Calculated properties

1. monoclinic CuZn3O4 (Pm): DFT-LDA (remark: doubtful: it includes the strain energy of another functional's geometry) formation energy -1.34 eV/atom
2. ZnPb2O3, nanosheet: r²SCAN+rVV10 electron affinity 2.03 eV